Calculated properties

[r2SCAN+rVV10] GaN (0001) surface, 2×2, Ga adatoms, otherwise adsorbate-free, neutral Si atom on Ga's site, surface cell area 1.05 nm² (remark: the polar slab has an unscreened field): Bader charge of the Si atom (in an adatom's place) = -0.20 e, Bader charge of the Si atom (in the top atomic layer (a site that bears an adatom)) = 2.17 e, Bader charge of the Si atom (in the top atomic layer (a threefold site)) = 2.34 e, Bader charge of the Si atom (in the third atomic layer) = 3.14 e, Bader charge of the Si atom (in the fifth atomic layer) = 3.14 e